compound & space group & case & experiment & method & remark & result \\
\hline
Sr$_8$Bi$_4$OF$_2$ & I4/mmm & - & - & HSE06 & - & theoretical band gap 1.44 eV \\
orthorhombic RbLi2I3 & Pmn21 & - & - & r2SCAN+rVV10 & - & density 3.48 g/cm³; energy above competing phases 47 meV/atom; cohesive energy 2.85 eV/atom \\
Ti$_4$Be$_5$Si$_3$ & Pmn2$_1$ & - & - & r2SCAN & - & magnetic moment 0.00 μB per atom \\
InTaS$_3$ & Pnma & - & - & r2SCAN+rVV10 & - & volume 22.1 Å³ per atom \\
Li$_2$BaEr$_4$Te$_6$ & R3m & - & - & r2SCAN & - & shear modulus 21 GPa; Young's modulus 56 GPa \\
Cs$_2$AgTaTe$_4$ & C2 & - & - & r2SCAN+rVV10 & - & density 5.47 g/cm³; energy above competing phases -11 meV/atom; cohesive energy 3.65 eV/atom \\
Ca$_3$Sc$_4$O$_8$ & R$\bar{3}$m & (01$\bar{1}$2) facet & - & r2SCAN & - & surface energy 0.90 J/m² \\
ScOI & P21/c & - & - & r2SCAN+rVV10 & - & magnetic moment 0.00 μB per atom \\
Rh$_3$Ge$_2$Sb & P6/mmm & (20$\bar{2}$1) facet & - & r2SCAN+rVV10 & perhaps lowered by a distortion & surface energy 1.32 J/m² \\
YCu$_3$Ga$_2$ & P6/mmm & - & - & r2SCAN & - & shear modulus 57 GPa; Young's modulus 146 GPa \\
Li5GeP3 & Imm2 & - & - & r2SCAN & - & magnetic moment 0.00 μB per atom \\
Cs$_4$BaSr$_3$Sb$_3$AsO$_{12}$ & R3 & - & - & r2SCAN & - & volume 24.3 Å³ per atom \\
Fe$_3$Ni$_2$Pt$_6$Sn$_2$ & I$\bar{4}$3m & - & - & r2SCAN & - & bulk modulus 186 GPa \\
In$_2$AsSe & P4/mmm & - & - & r2SCAN with the coupling to phonons & - & Sommerfeld coefficient γ in r2SCAN, with any correction for spin-orbit coupling 2.80 mJ/(mol K²) \\
FeAuO2 & P41212 & - & - & r2SCAN+U & - & magnetic moment 0.00 μB per atom \\
Cs2Au3 & R-3m & - & - & r2SCAN, from the optical spectrum & - & plasma energy of the free electrons 4.01 eV \\
Si$_{18}$BC$_{16}$N & Pm & (001) facet & - & r2SCAN & - & surface energy 2.66 J/m² \\
LiNb3O5F6 & C2/c & - & - & r2SCANh & without LO-TO splitting & highest zone-center phonon 873 cm⁻¹ \\
LiAlGeO$_4$ & Imma & - & - & HSE06 & - & theoretical band gap 6.00 eV \\
GeSbTe & P3m1 & - & - & r2SCAN+rVV10 & - & bulk modulus 34 GPa \\
MnO & I-4m2 & - & MnO (Fm-3m): cohesive energy 915.1 kJ/mol (enthalpy of atomisation at 298 K); MnO (rocksalt, Fm-3m): density 5.45 g/cm³ & r2SCAN & - & density 4.62 g/cm³; energy above competing phases -74 meV/atom; cohesive energy 4.95 eV/atom \\
CuPt-ordered InAs$_{0.5}$P$_{0.5}$ & - & temperature: 300 & - & r2SCAN+rVV10 & - & lattice thermal conductivity along c at 300 K by the Boltzmann equation in r2SCAN 33.99 W/(m K) \\
CaMg$_2$Se$_3$ & P$\bar{3}$m1 & temperature: 300, grain: 20 & - & r2SCAN+rVV10 & - & lattice thermal conductivity along c at 300 K by the Boltzmann equation in r2SCAN 6.39 W/(m K) \\
La$_2$Bi$_2$O$_7$ & Fd$\bar{3}$m & - & - & r2SCAN & - & contrast of the reflectance between polarisations at 633 nm 0 points \\